transition-state theory on r2SCAN+rVV10 (no better than guessing on published processes) predicts that the initial uptake of (ethylcyclopentadienyl)(pyrrolyl)ruthenium after the inhibitor bis(dimethylamino)dimethylsilane (100 Pa; a full layer wherever it stays) on bare Ru(0001) vs. methylated amorphous SiO$_2$ standing in for SiOCH, σ(Si-CH$_3$) = 2.8 nm⁻², σ(OH) = 1.4 nm⁻² (P$_{prec}$ = 10 Pa) (remark: this method missed its lab check on sticking probabilities; first steps on ideal surfaces, not a film's selectivity; one patch of a glass that a learned potential made; the slab may have a lower form; this approach missed its lab check on selectivity; uptake on Ru(0001) may be too high; uptake on SiOCH is rough) has a log10[uptake rate on Ru(0001) / uptake rate on SiOCH] at 150 °C of 6.6, a log10[uptake rate on Ru(0001) / uptake rate on SiOCH] at 250 °C of 4.4 and a log10[uptake rate on Ru(0001) / uptake rate on SiOCH] at 350 °C of 3.1.